compound & symmetry & system & theory & remark & result \\
\hline
IrPtGe (iridium platinum germanide) & F$\bar{4}$3m & - & rVV10 & - & mean density of states in a window of roughly ±0.4 eV centred on E$_{F}$ 0.341 states/eV per atom \\
Ca4Cu & P-1 & Li substituting for Cu, 1 in 6 & PBEsol & - & mean density of states in a window of roughly ±0.4 eV centred on E$_{F}$ 1.030 states/eV per atom \\
Cr3C2 & Cmcm & - & optB88-vdW & - & mean density of states in a window of roughly ±0.4 eV centred on E$_{F}$ 0.781 states/eV per atom \\
Ni-Cu-Al compound Ni$_{3}$CuAl$_{4}$ & Pmmm & substitutional cobalt on the copper site, on 1 of 4 sublattice sites & r²SCAN+SOC & - & mean density of states in a window of roughly ±0.4 eV centred on E$_{F}$ 0.381 states/eV per atom \\
Pt-Ni-Al compound PtNi$_{5}$Al$_{6}$ & Pmmm & neutral aluminum-site vacancy (next to 6 Al and 8 Ni), simulation box of 24 atoms & LDA & - & mean density of states in a window of roughly ±0.4 eV centred on E$_{F}$ 0.492 states/eV per atom \\
NbMoCo4 & R-3m & neutral Mo vacancy, 36-atom cell & HSE12s & - & mean density of states in a window of roughly ±0.4 eV centred on E$_{F}$ 0.414 states/eV per atom; electron spin polarization in an energy window around E$_{F}$ 8.47 %; total spin moment per cell 51.74 Bohr magnetons; highest spin moment of any atom 2.300 Bohr magnetons \\
Sc$_{2}$TiSnN (scandium titanium tin nitride) & P4/mmm & substitutional oxygen on the nitrogen site, on 1 of 6 sublattice sites & r²SCAN & - & mean density of states in a window of roughly ±0.4 eV centred on E$_{F}$ 0.805 states/eV per atom \\
Ca$_{2}$Rh$_{4}$Sn$_{3}$Sb (calcium rhodium tin antimonide) & C222 & substitutional bismuth on the tin site (4-fold site), on 1 of 9 sublattice sites & r²SCAN & - & mean density of states in a window of roughly ±0.4 eV centred on E$_{F}$ 0.495 states/eV per atom \\
Mn-Fe compound Mn$_{3}$Fe$_{4}$ & R3 & - & HSE06 & - & mean density of states in a window of roughly ±0.4 eV centred on E$_{F}$ 0.372 states/eV per atom; electron spin polarization in an energy window around E$_{F}$ -26.43 %; highest spin moment of any atom 4.088 Bohr magnetons \\
Zr-Au-Ga compound ZrAuGa$_{2}$ & P4/mmm & neutral antisite zirconium on the gold sublattice, simulation box of 32 atoms & PBEsol & - & mean density of states in a window of roughly ±0.4 eV centred on E$_{F}$ 0.383 states/eV per atom \\
Ta$_{3}$GaN (tantalum gallium nitride) & Cmcm & - & r²SCAN+SOC & - & mean density of states in a window of roughly ±0.4 eV centred on E$_{F}$ 0.379 states/eV per atom \\
Pt-Au-Cu compound Pt$_{2}$AuCu$_{5}$ & I4/mmm & neutral antisite platinum on the copper sublattice (next to 2 Au, 6 Cu and 4 Pt), simulation box of 32 atoms & PBEsol & - & mean density of states in a window of roughly ±0.4 eV centred on E$_{F}$ 0.474 states/eV per atom \\
Hf4NiSi & I422 & - & HISS & - & mean density of states in a window of roughly ±0.4 eV centred on E$_{F}$ 0.679 states/eV per atom \\
Co-Ir-Ru compound CoIrRu$_{16}$ & C2/m & - & WC & - & mean density of states in a window of roughly ±0.4 eV centred on E$_{F}$ 1.087 states/eV per atom \\
YFe$_{2}$Ga$_{2}$C (yttrium iron gallium carbide) & P4/mmm & substitutional lutetium on the yttrium site, on 1 of 4 sublattice sites & PBEsol & - & mean density of states in a window of roughly ±0.4 eV centred on E$_{F}$ 0.644 states/eV per atom \\
MnPdAl2 & P4/mmm & neutral Mn-on-Pd antisite, 32-atom cell & AM05 & - & mean density of states in a window of roughly ±0.4 eV centred on E$_{F}$ 0.607 states/eV per atom; electron spin polarization in an energy window around E$_{F}$ -29.91 %; total spin moment per cell 20.39 Bohr magnetons; highest spin moment of any atom 2.683 Bohr magnetons \\
Zr$_{3}$RuAl$_{3}$Ge$_{2}$ (zirconium ruthenium aluminum germanide) & P31m & substitutional silicon on the germanium site, on 1 of 6 sublattice sites & optB88-vdW & - & mean density of states in a window of roughly ±0.4 eV centred on E$_{F}$ 0.545 states/eV per atom \\
Er-Pt compound ErPt$_{2}$ & Fd$\bar{3}$m & substitutional tantalum on the erbium site, on 1 of 8 sublattice sites & PBEsol & not the ground state & mean density of states in a window of roughly ±0.4 eV centred on E$_{F}$ 1.984 states/eV per atom; electron spin polarization in an energy window around E$_{F}$ -66.69 %; total spin moment per cell 18.02 Bohr magnetons; highest spin moment of any atom 2.540 Bohr magnetons \\
Au6In & P4/mmm & Mg substituting for In, 1 in 4 & HSE06 & doubtful: the k-mesh, or the interpolation on it, may be too coarse & mean density of states in a window of roughly ±0.4 eV centred on E$_{F}$ 0.256 states/eV per atom \\
L12 TiCo$_{3}$ & Pm$\bar{3}$m & substitutional antimony on the cobalt site, on 1 of 24 sublattice sites & SOGGA11 & doubtful & mean density of states in a window of roughly ±0.4 eV centred on E$_{F}$ 1.291 states/eV per atom; electron spin polarization in an energy window around E$_{F}$ -5.59 %; total spin moment per cell 1.907 Bohr magnetons; highest spin moment of any atom 0.256 Bohr magnetons \\
V-Ni-Al compound VNi$_{2}$Al & P4/mmm & neutral vanadium-site vacancy, simulation box of 32 atoms & r²SCAN & - & mean density of states in a window of roughly ±0.4 eV centred on E$_{F}$ 0.822 states/eV per atom \\
TaRu$_{3}$Si$_{2}$ (tantalum ruthenium silicide) & P4/mmm & neutral interstitial carbon, simulation box of 24 atoms & WC & - & mean density of states in a window of roughly ±0.4 eV centred on E$_{F}$ 0.373 states/eV per atom \\
La-Au-Zn compound LaAu$_{2}$Zn$_{2}$ & I4/mmm & substitutional magnesium on the zinc site, on 1 of 10 sublattice sites & HSE12s & - & mean density of states in a window of roughly ±0.4 eV centred on E$_{F}$ 0.476 states/eV per atom \\
Ba-Zn compound Ba$_{5}$Zn$_{6}$ & P$\bar{6}$m2 & - & r²SCAN+D4 & - & mean density of states in a window of roughly ±0.4 eV centred on E$_{F}$ 0.809 states/eV per atom \\